rhombohedral Zn₃Al₄Ga [R3̄m, rhombohedral]; optB88-vdW (remark: doubtful: it relaxed to a cell whose proportions differ from the given one's by over 8%); V/N 16.6 Å^3/atom
Mo2Cr3C2 [C2/m], +1.2% uniaxial strain along [100]; AM05 (remark: doubtful: the average over energy may be far from the value at the Fermi level itself, and can even change the other way); density of states N(E) averaged over approximately EF ± 0.2 eV 0.693 states/eV per atom
rhombohedral Pt₃Zn₄ [R3̄m, rhombohedral]; PBEsol+SOC; density of states N(E) averaged over approximately EF ± 0.2 eV 0.370 states/eV per atom
orthorhombic CdPb₄SeTe₄ [Imm2, orthorhombic]; SG4; direction-averaged hole mass mh (harmonic mean) 0.152 mₑ; polycrystalline shear modulus in the Voigt-Reuss-Hill approximation 23.16 GPa; Hill-averaged Young's modulus 58.42 GPa; Voigt-Reuss-Hill Poisson ratio ν_VRH 0.261; vL (polycrystal) 2.984 km/s
orthorhombic ordered In₀.₂₅Ga₀.₇₅P₀.₂₅Sb₀.₇₅ [Pmm2, orthorhombic]; r2SCAN; density of states N(E) averaged over approximately EF ± 0.2 eV 0.017 states/eV per atom
rhombohedral Cd₆Au [R3̄, rhombohedral]; SevenNet-l3i5 (machine-learned potential); bulk modulus B 48 GPa
In3ScO6 [R-3], +1.8% shear strain between [11-20] and [0001]; r2SCAN; strain energy 0.921 meV per atom; shearing stress (τ) 1.220 GPa
Ti4Ru2Fe4Ir2Zn3Ga [Fmm2], at 6 GPa; r2SCAN; lattice constant a 8.396 Å; b-axis lattice constant 8.387 Å; lattice constant c 11.92 Å; mass density 10.03 g/cc; average nearest-neighbor distance 2.540 Å; min. Fe–1NN distance 2.501 Å
cubic CsRbHgTe [P4̄3m, cubic]; PBEsol; heat of formation -0.74 eV per atom
Ca2Fe2N3 [C2/m]; PET-OMat-S (machine-learned potential); lowest zone-center optical phonon frequency (negative if imaginary) 169.0 cm^-1
tetragonal Na₂ScH₅ [P4/mmm, tetragonal]; PBEsol; computed minimum direct band gap 1.207 eV
monoclinic PbSnMgTe₃ [C2/c, monoclinic], C2 order with 71% unlike pairs; r2SCAN (remark: doubtful); me* 0.22 mₑ